DFT results

CsCeF4 (space group #62) / r²SCAN+U / calculated min. direct gap 2.00 eV
NiNb2O6 (space group #2) / HSE06 / calculated min. direct gap 4.20 eV; vs observed: NiNb2O6 (columbite-type orthorhombic, Pbcn): band gap = 2.2 eV
ZnTe (space group F-43m) / GW (G0W0 from r²SCAN) / calculated min. direct gap 2.64 eV / spectral weight of the quasiparticle peak at the VBM 0.78 / quasiparticle renormalization factor Z at the CBM 0.80 / calculated SOC-corrected band gap 2.37 eV / calculated smallest direct gap including spin–orbit coupling (SOC) 2.37 eV; vs observed: band gap = 2.25 eV (cubic, 300 K), band gap = 2.3 eV (bulk)
AgSbSO2F6 (space group #14) / r2SCAN / calculated min. direct gap 2.68 eV / calculated SOC-corrected band gap 2.55 eV